Q: What does HSE06 give for Br on the S site (Br_S) in NaScS2 (sodium scandium sulfide) in No. 166 (on 1 of 14 sublattice sites)?
A: The calculated largest spacing between adjacent energy levels near the Fermi level is 2.855 eV and the calculated HOMO-LUMO gap is 0.000 eV.